First-principles data

* AgBC4N4 (P-43m), uniaxially strained by -3% along [001]: HSE06+BSE exciton binding energy (lowest direct state) 1.815 eV, energy of the lowest optically active exciton 4.176 eV, RI at 589 nm (incl. excitons) 1.681